Simulation summary

near-interfacial V_O defect with one N atom added, a-HfO2 on a-SiO2, 2.7 angstroms inside the HfO2 (amorphous) from interface 1 | HSE (remark: one site in one model; a metastable level; the defect moves or rebonds away from this site; includes a wider rearrangement of the stack; this method missed its lab check) | transition level above valence band of amorphous HfO2 (+3/+2) 1.78 eV | transition level above valence band of amorphous HfO2 (+2/+1) 1.43 eV
near-interfacial V_O defect with one H atom added, a-HfO2 on a-Al2O3, 0.9 angstroms inside the Al2O3 (amorphous) from interface 1 | HISS (remark: one site in one model; a metastable level in HSE06; the passivant doesn't stay bonded at the defect; a nearby site is lower; a lower state of another sort isn't counted; includes a wider rearrangement of the stack; its depth differs with its charge; the same calculation in HSE06 missed its lab check) | transition level above valence band of amorphous HfO2 (+3/+2) 4.59 eV